formula; space group; case; theory; remark; result
molybdenum; Im-3m; Cr randomly substituted for Mo, 25.0 per 100 host sites, ferromagnetic initial configuration, static lattice, directionally averaged; PBEsol + Kubo-Greenwood; "functionals differ widely on it; from only two cells"; "residual resistivity of one spin channel alone (spin parallel to the starting moments) 7.1 μΩ cm; residual resistivity of one spin channel alone (spin antiparallel to the starting moments) 7.0 μΩ cm"
substitutional Ru on the Si site at the Si-terminated CoSi2(111)/Ti(0001) coincidence interface; -; Si-site substitution 0.9 Å from the interfacial plane, one impurity atom per 0.86 nm², supercell of 7:12 surface unit cells, 10.9° in-plane rotation, -2.2% and -2.2% strain applied to Ti; r²SCAN; "not checked against measurements; an idealized interface, with no sites tried inside the Ti; the partner has distorted; a lower, rearranged form isn't counted; the host has moments that may be an artifact; the interface was relaxed in a higher electronic state"; segregation energy from a substitutional site in bulk CoSi2 (negative if bound) 0.39 eV
short-circuited Pt/BaTiO3/Pt heterostructure (tetragonal P4mm film, all layers (001)-oriented); -; BaO-terminated, 17 cation planes thick, fcc Pt electrodes lattice-matched to the film, sharp monodomain model, top interface's terminal cations fully replaced by Sr, P pointing up, toward the top interface; RPBE on r²SCAN+rVV10 geometries; not checked against measurements; out-of-plane electric field in the film (negative if it opposes the polarization) -0.4 MV/cm
the aqueous cleavage of the Ge-Si bond of GeH2(SiH3)-SiH3 (a cluster model of SiGe) by HF; -; 6 further explicit waters, etchant at 1 mol/L, direct path with no adduct; LC-ωPBE-D3(BJ)/SMD//B3LYP-D4; this method missed its lab check; "Gibbs energy of the reactant complex relative to the separated reactants (25 °C) 24.6 kJ/mol; Gibbs energy of the transition state relative to the separated reactants (Ge-F forms, Ge-Si breaks and H transfer, 25 °C) 179.2 kJ/mol; Gibbs energy of the product complex relative to the separated reactants (25 °C) 37.2 kJ/mol"
amorphous InGaZnO4; -; "metal with the most spin at an O vacancy holding one H (charge 0; with one electron trapped on metals)"; LAK on r²SCAN geometries; "not checked against measurements; a learned potential made the glass; the isotropic part lacks core polarization; such forms are almost never the stable ones; most sites may ionize in a larger cell; some sites aren't minima in HSE06; some sites have a separate and much higher structure than the next lower charge's"; "isotropic ⁶⁹Ga hyperfine coupling (mean over 9 sites where that is Ga) 2609 MHz; isotropic ⁶⁹Ga hyperfine coupling (lowest of 9 sites where that is Ga) 895 MHz; isotropic ⁶⁹Ga hyperfine coupling (highest of 9 sites where that is Ga) 3748 MHz; scatter (1σ) of the isotropic ⁶⁹Ga hyperfine coupling (over 9 sites where that is Ga) 882 MHz"
the reaction Al(C2H5)3* → Al(C2H5)2* + C2H5* on Al-terminated Al3Ta(110) precovered with 5.0 I per nm²; -; 1.4 nm² cell; r²SCAN+rVV10//rev-vdW-DF2; "the same calculation in rev-vdW-DF2 missed its lab check on clean surfaces' barriers; the saddle has no imaginary mode on a rigid slab; it binds differently on the clean surface; the clean surface's value is doubtful"; energy of the transition state less that on the clean surface, both relative to the gas 0.87 eV
amorphous SiO2 with 2.1 OSiMe3 and 2.1 OH per nm²; -; "C atom (in C5H10O2; bonded to 4 C) of reacted tBuCOOH (turned into C6H13O2 (with CH3 from the slab, on Si)), coverage 0.69 per nm²"; PBEsol ΔSCF on r²SCAN+rVV10 geometries; "not checked against measurements; one small patch, and a learned potential made the glass; the surface is metastable, as it has a lower form; other products may be lower"; core-level C 1s binding-energy shift (relative to C bonded to 4 C in gaseous tBuCOOH) -1.65 eV
CdSe:Ga (wurtzite, P6₃mc) with Ga replacing 2.78% of the Cd atoms (4.9×10²⁰ cm⁻³); -; ordered neutral dopants, r2SCAN+rVV10 lattice parameters of the pristine host, spin-orbit coupling neglected; LAK on r²SCAN geometries; not checked against measurements; number of free electrons per dopant 1
bare monoclinic ZrO2(-111); -; ordered monolayer of the thiol C6HF5S (R-SH → RS* + H*, R = pentafluorophenyl, H* on a surface anion); optB88-vdW on rev-vdW-DF2 geometries; this kind of calculation missed its lab check; packing density with the lowest energy per molecule (out of 2.25 and 3.38) 2.25 molecules/nm²
amorphous 2:1:3 indium-gallium-zinc oxide; -; "Zn atom (bonded to 4 O; 3.04 Å from the defect) at interstitial H (charge -1; as H on metal; nearest metals In at 1.8 Å, Zn at 2.4 Å, Zn at 2.5 Å, In at 2.8 Å and Zn at 3.0 Å)"; r²SCAN; "not checked against measurements; a learned potential made the glass; usually not the lowest form at this charge; without the cell's charged background, about 0.2 eV higher per unit of positive charge; with the core hole its sign may differ"; "initial-state Zn 1s binding-energy shift (relative to its element's mean in the defect-free film) 0.37 eV; initial-state Zn 1s binding-energy shift (relative to the same atom without the defect) 0.05 eV"
gaseous InCl2(hmds); -; name: (bis(trimethylsilyl)amido)dichloroindium; ωB97M-V//ωB97X-D3(BJ); -; "N 2p share of the orbital emptied by vertical ionization 66 %; C 2p share of the orbital emptied by vertical ionization 22 %; root-mean-square radius of the orbital emptied by vertical ionization 2.0 Å"
t-Hf0.25Zr0.75O2:Ga (P42/nmc) with 12.5% Ga on the cation sublattice and 3.12% charge-compensating V_O on the O sublattice; -; fully relaxed, single Zr21Hf7Ga4O62 SQS; r²SCAN+rVV10; the tetragonal cell is distorted, and is tetragonal only on average; volume per cation site 33.07 Å³